Calculations on an O atom (neighbours Zn at 1.95 Å (which has 5 O), In at 2.07 Å (5 O), In at 2.08 Å (6 O)) in a-InGaZnO4 (no defects, quench #7, broadening = 1 eV, energy calibrated to expt. ZnO peak) with r²SCAN with a full core hole (remark: not checked against measurements; a learned potential made the glass) yield a peak absorption cross section at the oxygen K edge (1st peak out of 5) of 0.74 Mb, a σ_abs at O K-edge peak 2 of 5 of 0.73 Mb, an O K-edge absorption cross section at the 3rd of 5 peaks of 0.75 Mb, an O K-edge absorption cross section at the 4th of 5 peaks of 0.59 Mb and an O K-edge absorption cross section at the 5th of 5 peaks of 0.36 Mb. With r²SCAN with a full core hole, we obtain for an O atom (neighbours Zn at 2.00 Å (which has 4 O), In at 2.15 Å (5 O), In at 2.19 Å (5 O), In at 2.20 Å (6 O)) in amorphous InGaZnO_x (In/Ga/Zn molar ratio 3/1/2) (no defects, quench #2, broadening = 1 eV, energy calibrated to expt. ZnO peak) (remark: not checked against measurements; a learned potential made the glass) a peak absorption cross section at the oxygen K edge (1st peak out of 2) of 1.33 Mb and a σ_abs at O K-edge peak 2 of 2 of 0.69 Mb. Calculations on an O atom (neighbours In at 2.11 Å (which has 5 O), In at 2.26 Å (5 O), In at 2.26 Å (5 O), In at 2.62 Å (6 O); 2.75 Å from the defect) at an O vacancy (charge 0; the missing O was bonded to 3 In; nearest metals In at 1.5 Å, In at 2.0 Å, In at 2.3 Å, In at 3.4 Å and In at 3.6 Å) in a-In2O3 (spectral broadening 1 eV, measured ZnO peak used as the energy calibration standard) with LAK with a full core hole on r²SCAN geometries (remark: not checked against measurements; a learned potential made the glass; it may ionize in a larger cell) yield a peak absorption cross section at the oxygen K edge (1st peak out of 4) of 0.86 Mb, a σ_abs at O K-edge peak 2 of 4 of 0.95 Mb, an O K-edge absorption cross section at the 3rd of 4 peaks of 0.69 Mb and an O K-edge absorption cross section at the 4th of 4 peaks of 0.34 Mb. Calculations on an O atom (neighbours In at 2.14 Å (which has 5 O), In at 2.15 Å (6 O), In at 2.18 Å (6 O), Ga at 2.28 Å (5 O)) in amorphous InGaZnO_x (In/Ga/Zn molar ratio 2/1/2) (no defects, quench #4, broadening = 1 eV, energy calibrated to expt. ZnO peak) with r²SCAN with half a core hole (remark: not checked against measurements; a learned potential made the glass) yield a peak absorption cross section at the oxygen K edge (1st peak out of 4) of 1.09 Mb, a σ_abs at O K-edge peak 2 of 4 of 0.96 Mb, an O K-edge absorption cross section at the 3rd of 4 peaks of 0.83 Mb and an O K-edge absorption cross section at the 4th of 4 peaks of 0.38 Mb.